Hf3SSe3Te2 in P3m1 / rVV10 / formation enthalpy -1.16 eV per atom